Simulation summary

* amorphous 4:2:3 indium-gallium-zinc oxide, In atom (bonded to 4 O; to 5 O without the defect; 2.70 Å from the defect) at an O vacancy (charge 0; the missing O was bonded to 3 In and 1 Zn; nearest metals In at 1.7 Å, In at 2.1 Å, Zn at 2.4 Å, In at 2.7 Å and Zn at 3.1 Å): LAK on r²SCAN geometries (remark: such values missed their lab check, which had only other elements; a learned potential made the glass; it may ionize in a larger cell; the sign means little, as η is near 1) C_Q(¹¹⁵In) -81 MHz
* non-crystalline In-Ga oxide of metal composition In:Ga = 3:1, In atom (bonded to 6 O; 3.69 Å from the defect) at an O vacancy holding two H (charge +2; as one H on metal and a hydroxyl; the missing O was bonded to 2 In and 2 Ga; nearest metals Ga at 2.0 Å, In at 2.2 Å, Ga at 2.2 Å, In at 2.7 Å and Ga at 3.4 Å): HSE06 on r²SCAN geometries (remark: such values missed their lab check, which had only other elements; a learned potential made the glass) C_Q(¹¹⁵In) -267 MHz